Nd-doped polar orthorhombic ZrO2 (Pca2₁) with Nd on 6.25% of cation sites and charge-compensating vacancies on 1.56% of O sites, film orientation (111), biaxial strain -2%, alloy model: one Zr30Nd2O63 SQS, domain state: single, tensor axes: 1 = long axis, 3 = P direction from the fluorite reference / DFT (PBEsol) (remark: not checked against measurements; functionals disagree widely) / piezoelectric tensor element e33: -1.67 C m⁻²
the reaction CH2CHCH2* → CH2CHCH* + H* on Al/Rh-terminated RhAl(110) precovered with 5.9 AlCl per nm², 1.01 nm² cell / r2SCAN+rVV10//rev-vdW-DF2 (remark: the same calculation in rev-vdW-DF2 missed its lab check on clean surfaces' barriers; a lower path, on which other bonds change too, may exist; only an estimate, as no saddle converged) / E_TS(covered) − E_TS(clean), both relative to the gas phase: 1.89 eV
amorphous Ga-Zn-O with Ga:Zn = 2:1, Ga atom (bonded to 4 O; 3.30 Å from the defect) at interstitial H (charge -1; as a hydroxyl; nearest metals Ga at 2.4 Å, Zn at 2.5 Å, Zn at 2.7 Å, Ga at 3.2 Å and Ga at 3.2 Å) / DFT (r2SCAN) (remark: such values missed their lab check; a learned potential made the glass; metals trap two of the electrons) / C_Q(⁷¹Ga): -24.2 MHz / asymmetry parameter η of the electric field gradient tensor: 0.44
diamond(100)-(2×1), with one H on each dimer atom, after replacing 1.0 H per nm² by Cl, reaction H(surface) + HCl(g) → Cl(surface) + H2(g), 1.01 nm² cell / r2SCAN+rVV10 (remark: this method missed its lab check on metals) / average reaction energy from zero to this coverage: 0.57 eV
second transition state in the aqueous cleavage of the Ti-O bond of Ti(OSiH3)2(OH)-OSiH3 (a cluster model of a silicate of Ti) by HF2⁻, 3 further explicit waters, etchant at 1 mol/L, a path on which the metal first binds the new group; at this point: Ti-F forms / B3LYP-D4/C-PCM / Ti–O_LG distance (LG: leaving group): 1.809 angstrom / magnitude of the imaginary wavenumber: 59 cm⁻¹ / length of the forming Ti–F bond: 2.906 angstrom / angle between the forming bond and the leaving-group bond: 171 deg
polar Pca2_1 Hf0.5Zr0.5O2(001) slab between two RuAl(110) electrodes held at the same potential, 8 cation planes thick, ordered alloy, CsCl-type RuAl strained to fit the film, abrupt single-domain model, polarization counted from cubic fluorite, with 1/2 F added for each outermost cation at its top interface, polarized away from the top interface, at the interface that the polarization points away from / r2SCAN+rVV10 (remark: not checked against measurements) / number of contacts from film O to electrode Al, normalized by interface area: 7.6 per nm² / minimum distance between O in the film and Al in the electrode: 1.79 angstrom / average O(film)–Al(electrode) contact distance: 1.85 angstrom / number of contacts from film F to electrode Al, normalized by interface area: 2.5 per nm² / minimum distance between F in the film and Al in the electrode: 1.82 angstrom / average F(film)–Al(electrode) contact distance: 1.83 angstrom
amorphous In-Zn-O with In:Zn = 1:2, O atom (bonded to 2 In and 2 Zn at 1.99 to 2.11 Å), sample 6, generated by quenching, no defect introduced / r2SCAN with semicore states (remark: such values missed their lab check; a learned potential made the glass; the sign means little, as η is near 1) / ¹⁷O quadrupole coupling constant (C_Q): 2.61 MHz
Ir(CH2CHCH2)3 + HCHO reaction Ir(CH2CHCH2)3(g) + 3 HCHO(g) → Ir(s) + 3 CH2CCH2(g) + 3 CO(g) + 9/2 H2(g) / rev-vdW-DF2 (remark: this method missed its lab check, putting depositions too far uphill) / ZPE-uncorrected reaction energy (electronic energies only): 4.60 eV / free energy change of the reaction at 200 °C, 1 bar of each gas: -0.91 eV / free energy change of the reaction at 300 °C, 1 bar of each gas: -1.84 eV / free energy change of the reaction at 400 °C, 1 bar of each gas: -2.78 eV
adsorbed Si3H8 on the silicon-terminated (10-12) surface of NbSi2 already bearing 7.8 CH3 per square nanometer, lateral cell area: 1.53 nm² / rev-vdW-DF2 (remark: the surface itself rearranges; it may split as it lands; may include a further rebuilding of the surface) / net Bader charge of the adsorbate: 0.00 e / work function shift upon adsorption: -0.04 eV / largest harmonic frequency of the adsorbed species: 2161 cm⁻¹
amorphous In-Ga-O with In:Ga = 2:1, O atom (bonded to 4 In; 2.96 Å from the defect) at an O vacancy holding two H (charge +2; as one H on metal and a hydroxyl; the missing O was bonded to 1 In and 2 Ga; nearest metals Ga at 2.0 Å, Ga at 2.1 Å, In at 2.4 Å, In at 3.0 Å and Ga at 3.7 Å) / DFT (r2SCAN) (remark: such values missed their lab check; a learned potential made the glass) / ¹⁷O quadrupole coupling constant (C_Q): 2.04 MHz / asymmetry parameter η of the electric field gradient tensor: 0.40
amorphous In-Ga-Zn oxide (In:Ga:Zn = 4:1:1), O atom (bonded to 3 In; 2.82 Å from the defect) at interstitial H (charge -1; as a hydroxyl; nearest metals In at 2.5 Å, In at 2.5 Å, Zn at 2.5 Å, In at 2.8 Å and In at 3.0 Å) / DFT (r2SCAN) (remark: such values missed their lab check; a learned potential made the glass; metals trap two of the electrons, and in HSE06 such forms are almost never as stable as charge +1; includes a lasting rearrangement of the glass) / ¹⁷O quadrupole coupling constant (C_Q): 5.48 MHz / asymmetry parameter η of the electric field gradient tensor: 0.33
SiO2 on Si0.75Ge0.25(110) strained to Si, Si dangling bond (backed by three Si, a centre of the Pb family) near the interface, 0.9 Å into the Si0.75Ge0.25 from interface 1, total charge 0, reaction: Si• + H2S → Si-SH + H / hybrid DFT (HSE06) (remark: one path at one site in one model; the bonds that change differ from those named; the released atom ends up bonded, not free; the products have a lower arrangement; not checked against measurements) / FS energy referenced to the separated reactants, neutral dangling bond and gas-phase H2S: 0.71 eV